ωB97X-D3(BJ) run on intermediate in the gas-phase formation of TaBr4Cl and TiBrCl3 from TaBr5 and TiCl4 via ligand exchange, singlet state, after bond formation but before bond cleavage finished: Ti–Br separation for the bond created by the reaction = 2.68 Å, Mayer bond index of the Ti-Br bond that the reaction creates = 0.51